[r²SCAN] LaThH₄ (I4₁/amd): G-modulus = 38 GPa, tensile modulus = 99 GPa
[r²SCAN] NiAs-type titanium monoantimonide: G-modulus = 48 GPa, tensile modulus = 122 GPa